Calculated properties

Within DFT (r2SCAN), monoclinic V2Pd8NiRu (#12) is found to have a shortest Pd–neighbor distance in the first coordination shell of 2.657 Å and a d_max from Pd to its first coordination shell of 2.764 Å.